[DFT (r2SCAN)] Mg2Cu3Zn (space group P4332, #212): total magnetic moment per atom = 0.00 μ_B/atom